With mBEEF, we obtain for Sc8Cd3Ag (C2/m) a density of states within about 0.4 eV of the Fermi level of 1.299 states/eV per atom. Calculations on Ge3Si6C5 (R3m) (at 2 GPa) with DFT-LDA yield a density of states within about 0.4 eV of the Fermi level of 0.252 states/eV per atom. Calculations on CoRu5Sn6 (#12) (+1.2% isotropic strain within the (001) plane) with DFT (PBEsol) yield a density of states within about 0.4 eV of the Fermi level of 1.105 states/eV per atom, a spin polarisation near the Fermi level of -23.40 %, a largest spin moment on one atom of 1.144 μB, an energy relative to the unstrained cell of 2.934 meV/atom and a mean in-plane stress, positive in tension of 1.937 GPa. With DFT (r2SCAN), we obtain for Fe2Sn (P-3m1) (spins alternating (11-20) planes) a density of states within about 0.4 eV of the Fermi level of 0.767 states/eV per atom and a largest spin moment on one atom of 2.820 μB.